DFT results

HSE06 on r2SCAN geometries predicts that an O atom (bonded to 1 In and 3 Zn at 1.92 to 2.09 Å) in amorphous In-Ga-Zn-O (In:Ga:Zn = 5:1:6) (quenched sample no. 3, free of defects) (remark: such values missed their lab check; a learned potential made the glass) has a ¹⁷O C_Q of -2.38 MHz.
rev-vdW-DF2 predicts that the reaction Ru(EtCp)2* → Ru(cyclo[C(CH2CH2)CHCHCHCH])(EtCp)* + H* on Ru(10-11) has a carbon-hydrogen distance in the activated complex (bond being broken) of 1.53 Å, a magnitude of the imaginary frequency at the transition state in the rigid-slab approximation of 866 cm^-1, a q_Bader(ads) at the TS of -0.34 e and a ZPE(TS) − ZPE(reactant state) of -0.17 eV.
hybrid DFT (HSE06) predicts that Ba on In's site in zinc-blende InP (space group F-43m) (with the pure elements as reservoirs) (remark: not converged with the cell's size; not checked against measurements) has a formation energy in the +1 charge state with the Fermi level at the valence band maximum of 0.78 eV.
hybrid DFT (HSE06) predicts that a vacancy of In next to a vacancy of O in bixbyite In2O3 (space group Ia-3) (charge 0, spin 1/2, on the In site with 6 O at a mean 2.19 Å, about C1 symmetry, nucleus: O with 4 In at 2.18 to 2.24 Å, 2.66 Å from the atom with the most spin) (remark: this charge is never the stable one) has a spin-up minus spin-down p occupation in the atom's PAW sphere of 0.055 electrons.
r2SCAN+rVV10 gives a supported W3 cluster on CH3-modified SiO2(101) (α-cristobalite phase, Si-CH3 density 4.9 nm⁻²) (most stable configuration found, no reaction with the surface) (remark: this method missed its lab check; rests on an intact structure that is metastable against reacting with the surface) an energy gain per atom on clustering of isolated adatoms (positive if clustering is favorable) of 2.72 eV, an E_detach (one atom to an isolated adatom) of 4.35 eV, an E/atom above the bulk metal of 5.30 eV and an Eb/n relative to isolated gas-phase atoms (positive = bound) of 3.06 eV.
transition-state theory on PBE0-D3(BJ) gives the gas-phase reaction Si(NMe2)3(O2CH) → SiH(NMe2)3 + CO2 (remark: not checked against measurements) a log10 of the high-pressure-limit rate constant in s⁻¹ at 200 °C of -10.9, a log10 of the high-pressure-limit rate constant in s⁻¹ at 300 °C of -6.7 and a log10 of the high-pressure-limit rate constant in s⁻¹ at 400 °C of -3.8.
r2SCAN+rVV10//rev-vdW-DF2 gives SiFCH3 adsorbed on C54-TiSi2(111) with Si termination (remark: the same calculation in rev-vdW-DF2 missed its lab check) a reaction energy of formation from gaseous CH4, SiH4, HF and H2 of -1.44 eV.
optB88-vdW//rev-vdW-DF2 predicts that Al(CH3)Cl2* on W(110) (remark: the same calculation in rev-vdW-DF2 missed its lab check on binding energies; some starts fell apart, so it may be short-lived) has a Gibbs adsorption energy within the harmonic approximation at 200 °C and 10 Pa of -1.05 eV, a Gibbs adsorption energy within the harmonic approximation at 300 °C and 10 Pa of -0.79 eV and a Gibbs adsorption energy within the harmonic approximation at 400 °C and 10 Pa of -0.54 eV.
PBEsol + Boltzmann transport with a constant mean free path gives hexagonal Cu3P (r²SCAN geometry) (remark: not checked against measurements) a Δρ⊥/ρ0 (orbital, averaged over three axes, Bλ = 100 T·nm) of 6.4 %, a Δρ⊥/ρ0 (orbital, averaged over three axes, Bλ = 1000 T·nm) of 130 %, an orbital Δρ/ρ (B ∥ I, three-axis average, Bℓ = 100 T nm) of 3.3 % and an orbital Δρ/ρ (B ∥ I, three-axis average, Bℓ = 1000 T nm) of 35 %.
r2SCAN+rVV10//rev-vdW-DF2 predicts that the dissociation Al(C2H5)2(acac)* → Al(C2H5)2* + acac* on the Al/Sc-terminated Al3Sc(111) surface (acac: acetylacetonate) (remark: this method puts whole depositions too far uphill) has a reaction energy with each species adsorbed separately of -0.10 eV.
DFT (r2SCAN) gives off-center C on Si's site in RhSi (space group P213) (remark: not checked against measurements) a defect formation energy relative to the lowest-energy C site at the Rh-rich limit where a native defect becomes spontaneous of 0.00 eV, a defect formation energy relative to the lowest-energy C site at the Si-rich limit where a native defect becomes spontaneous of 1.62 eV and a formation energy relative to the most stable C site, at the midpoint of the chemical potential range of 0.25 eV.
DFT (r2SCAN) gives the coincidence interface of Cu(111) with Ta-terminated WC-type TaN(0001) (4:3 lattice match, 30° rotation, strains of -0.6% and -0.6% in TaN) (remark: this method missed its lab check; an idealized interface) a work of adhesion (W_adh) of 3.86 J m-2.
transition-state theory on r2SCAN+rVV10 predicts that the reaction C (adatom) + Ge (top layer) → C (top layer) + Ge (adatom) (an adatom's exchange into the top layer) on clean Ge-terminated Si(001)-(2×1) (2.36 nm² supercell) (remark: not checked against measurements) has a log10 k (k in s⁻¹) at 400 °C of 6.9, a log10 k (k in s⁻¹) at 600 °C of 8.2, a log10 k (k in s⁻¹) at 800 °C of 9.1 and a log10 k (k in s⁻¹) at 1000 °C of 9.6.
rev-vdW-DF2 predicts that SiH-covered Mo/Si-terminated tetragonal MoSi2(110) (supercell area of 1.25 nm²) has a Φ(θ = 13.6 nm⁻²) of 4.50 eV, a mean atoms-in-molecules (Bader) net charge per adsorbate at 13.6 per square nanometre of -0.05 e, a Φ(θ = 16.8 nm⁻²) of 4.48 eV and a mean atoms-in-molecules (Bader) net charge per adsorbate at 16.8 per square nanometre of -0.04 e.
scalar-relativistic r2SCAN gives the gallium–tantalum neutral-atom pair in isolation (lowest-energy electronic state found) an E(next) − E(lowest) for the electron configurations found at R = 1.1 Å of 0.58 eV, an E(next) − E(lowest) for the electron configurations found at R = 1.2 Å of 0.22 eV, an E(next) − E(lowest) for the electron configurations found at R = 1.3 Å of 0.29 eV, an E(next) − E(lowest) for the electron configurations found at R = 1.4 Å of 0.74 eV, an E(next) − E(lowest) for the electron configurations found at R = 1.5 Å of 0.91 eV and an E(next) − E(lowest) for the electron configurations found at R = 1.6 Å of 0.72 eV.
PBE0-D3(BJ) gives gaseous ZnH a permanent dipole moment of 0.49 D, an E_HOMO of -5.47 eV, a computed HOMO-LUMO energy gap of 3.16 eV, a ZPVE of 9.4 kJ/mol, a standard molar entropy at 298 K of 204 J/(mol K) and a harmonic wavenumber of the most intense infrared absorption of 1575 cm^-1.